First-principles data

We ran DFT-HSE06 on a sheet of Hf4S4TeSe3 (remark: doubtful: it includes the strain energy of another functional's geometry) and found that its mixing energy relative to isostructural HfSSe and HfSTe sheets is -0.739 meV/atom.